A Ga atom (bonded to 5 O; 3.66 Å from the defect) at an O vacancy (charge +2; the missing O was bonded to 1 In, 1 Ga and 1 Zn; nearest metals In at 2.1 Å, Zn at 2.2 Å, Ga at 2.4 Å, Zn at 2.9 Å and Zn at 3.0 Å) in non-crystalline InGaZnO4 was studied in LAK on r2SCAN geometries (remark: such values missed their lab check; a learned potential made the glass; the sign means little, as η is near 1), where its C_Q (e²qQ/h) of ⁷¹Ga equals -17.1 MHz.

Within HSE06 on r2SCAN geometries, an O atom (bonded to 1 In, 2 Ga and 1 Zn; 3.80 Å from the defect) at interstitial H (charge -1; as a hydroxyl; nearest metals Zn at 2.3 Å, Ga at 2.5 Å, In at 2.5 Å, Zn at 2.7 Å and Ga at 2.8 Å) in amorphous mixed oxide of indium, gallium and zinc in the atomic proportions 4:1:1 (remark: such values missed their lab check; a learned potential made the glass; it may ionize in a larger cell; metals trap two of the electrons, and in HSE06 such forms are almost never as stable as charge +1) is found to have a ¹⁷O C_Q of -2.33 MHz.

Within DFT-r2SCAN, As on N's site next to F on N's site in wurtzite GaN in P63mc (charge +2, atom: Ga with 2 N at 1.87 Å, 1 As at 2.23 Å and 1 F at 2.28 Å, 2.2 Å from the defect) is found to have a Ga Bader charge q (ground state) of 1.38 e and a Ga Bader charge variation ΔQ with respect to the perfect lattice of -0.23 e.

Within rev-vdW-DF2, MoF6 on the (110) surface of molybdenum precovered with 23.2 boron atoms per nm² (1.12 nm² cell) (remark: this method missed its lab check on clean surfaces; it binds differently on the clean surface) is found to have a ΔΔE_ads vs. clean surface (positive = weaker binding) of 2.20 eV.